Simulation summary

2nd TS for Si-O cleavage with OH⁻(aq) as the etching species and the Si(OSiH3)2F-OSiH3 cluster standing in for SiO2, 3 further explicit waters, etchant at 1 mol/L, associative path; at this point: Si-O breaks by B3LYP-D4/C-PCM → Si–O(leaving group) distance 2.433 angstrom, absolute value of the imaginary frequency 140 cm-1
the reaction ZrCpCl2* → ZrCl2* + (Cp)* on Si-terminated ZrSi2(021) (axes c < a < b) by r2SCAN+rVV10//rev-vdW-DF2 (remark: this method puts whole depositions too far uphill) → energy of reaction with all species adsorbed separately 1.09 eV
free pair of neutral palladium atoms, most stable electronic state found, E = 0 for the dissociated atoms by scalar-relativistic r2SCAN (remark: not checked against measurements) → interaction potential at an internuclear distance of 0.8 Å 570.7 eV, interaction potential at an internuclear distance of 0.9 Å 341.3 eV, interaction potential at an internuclear distance of 1 Å 212.1 eV, interaction potential at an internuclear distance of 1.1 Å 135.4 eV, interaction potential at an internuclear distance of 1.2 Å 86.59 eV, interaction potential at an internuclear distance of 1.3 Å 55.23 eV
thermal atomic layer deposition of TaSi2 from Ta(CH3)3Cl2, followed by SiCl4 and then H2, on the Si-terminated TaSi2(10-12) surface, doses: 10 Pa for 2 s then 100 Pa for 10 s then 100 Pa for 10 s, with 5 s purges by a mean-field microkinetic model on rev-vdW-DF2 (worse than guessing on published processes) (remark: this model missed its lab check; the model has no sink for the precursor's carbon, so any that stays limits growth; saturation is unsure, as dense layers rebuild the surface; no growth of TaSi2, with solid TaC favoured; that may be false, as this functional puts deposition too far uphill) → net areal density of Si atoms added per cycle at 100 °C 0.00 atoms/nm², net areal density of Ta atoms added per cycle at 100 °C 0.00 atoms/nm²
adsorbed Cl atom on the bare (111) surface of copper, 1.14 adsorbates per nm² by RPA@PBEsol//r2SCAN+rVV10 (remark: not checked against measurements) → adsorbate binding energy Eb (more negative = stronger binding) -3.01 eV
(2×1)-reconstructed Si0.5Ge0.5(100) with each dimer atom capped by one H, reaction Si-H* + SiMe3(NMe2) → Si-SiMe3* + HNMe2 (SiMe3(NMe2) = (dimethylamino)trimethylsilane), lateral cell area: 1.22 nm² by optB88-vdW//r2SCAN+rVV10 (remark: r2SCAN+rVV10 missed its lab check on barriers; one random arrangement of the alloy) → transition-state energy relative to the adsorbed state 1.20 eV, apparent barrier (transition state vs. separated reactants) 0.58 eV
GaAl7N8 (space group Cm), Zr on Al's site, an ordered alloy, on the 4b site with 4 N neighbours at a mean 1.89 Å by HSE06 (remark: a lower state may be missing; this method missed its lab check on levels) → zero-phonon line for hole capture in charge state 0 4.52 eV, E_rel (h⁺ capture at q = 0) 0.77 eV, mean phonon energy ħω for hole capture at q = 0 76 meV, Huang–Rhys factor (lower bound) for hole capture in the 0 charge state 10.1, classical barrier height Eb for nonradiative h⁺ capture at q = 0 4.59 eV, emission maximum assuming radiative hole capture by a center of charge 0 3.75 eV
the reaction SiHF* → SiH* + F* on Ru/Si-terminated CsCl-type RuSi(110) by RPBE//rev-vdW-DF2 (remark: not checked against measurements) → energy of reaction with all species adsorbed separately 0.77 eV